crystal & case & functional & remark & result \\
\hline
Si(111):F with one F per top Si & etch step (*Si)3Si• + CF4(g) → (*Si)3SiF + CF3(g) (the dangling bond taking F from CF4), in-plane supercell area: 1.15 nm2 & HSE06-D3(BJ)//r2SCAN+rVV10 with a CCSD(T) cluster correction & not checked against measurements & reactant adsorption energy before reaction (negative means binding) -0.11 eV; E$_{rxn}$, isolated reactants to isolated products -0.11 eV; reaction energy before product desorption, relative to the separated reactants -0.22 eV; E$_{des}$ of the gaseous product 0.11 eV \\
α-cristobalite SiO2(101) with 4.9 single silanols per nm² & reaction O-H* + SiMe3(OMe) → O-SiMe3* + MeOH (first ligand exchange), 1.63 nm² cell & rev-vdW-DF2//r2SCAN+rVV10 & not checked against measurements & reactant adsorption energy (negative if bound) -0.79 eV; energy of reaction between isolated reactants and isolated products -0.40 eV; reaction energy ΔE, separated reactants → adsorbed products (before desorption) -1.17 eV; product desorption energy 0.77 eV \\